Computed values

Crystal; Space group; System; lab value; Method; Remark; Result
La1 Ni1 Zn1; P31m, no. 157; -; -; PBEsol; -; "length of lattice vector a 7.125 Å; c lattice constant 3.888 Å"
ordered Sc0.6In0.2Al0.2N; I4mm, no. 107; (110) surface, 8.8 Å film; -; RPBE; -; E_vac − E_VBM 3.40 eV
C15 TaV2; -; neutral vacant vanadium site (Va_V), 24-atom cell; -; PBE; -; "average outward relaxation of the first-neighbor shell around the defect -0.146 Å; largest host-atom relaxation distance 0.168 Å"
Hf1 Pt1 S1 Se3; Cm, no. 8; 2D form, 1 layer; -; r²SCAN; doubtful; E_vac − E_VBM 5.67 eV
α-cristobalite silicon dioxide; P41212, no. 92; (100) surface, 10.1 Å film; SiO2 (amorphous): ionisation energy = 9.4 eV; HSE06@PBE; -; E_vac − E_VBM 8.38 eV
Cu3 Ni2; -; (001) thin film, about 13 Å thick ({110} on the underlying cubic axes); -; PBE; -; "average DOS within approximately ±0.2 eV of the Fermi level 1.061 states/eV per atom; DOS spin polarization near E_F -20.36 %; maximum site-projected spin moment 0.414 Bohr magnetons"
Ba1 Li2 O7 Ta2; I4/mmm, no. 139; neutral tantalum self-interstitial (Ta_i), 24-atom cell; -; PBEsol; -; largest host-atom relaxation distance 2.521 Å
Al3 Pt2; P-3m1, no. 164; -; -; PBEsol; -; average DOS within approximately ±0.2 eV of the Fermi level 0.172 states/eV per atom